[r2SCAN] ZnSiP2 in Pna21: mass density = 3.41 g/cm³, decomposition energy (negative if stable) = 8 meV atom⁻¹, E_coh per atom = 3.62 eV atom⁻¹ [expt.: ZnSiP2 (I-42d): density 3.39 g/cm³ (X-ray)]
[r2SCAN+rVV10] Nb3Tl5Se6 in P31m: mass density = 8.18 g/cm³, decomposition energy (negative if stable) = 60 meV atom⁻¹, E_coh per atom = 4.14 eV atom⁻¹, density of states at the Fermi energy = 0.30 per eV per atom
[r2SCAN] Pt3Ni3GeSi2 in P-62m: mass density = 12.72 g/cm³, decomposition energy (negative if stable) = 55 meV atom⁻¹, E_coh per atom = 5.42 eV atom⁻¹, density of states at the Fermi energy = 0.22 per eV per atom
[r2SCAN] W14Mg14N28H in P-6: mass density = 10.05 g/cm³, E_coh per atom = 5.77 eV atom⁻¹, density of states at the Fermi energy = 0.112 per eV per atom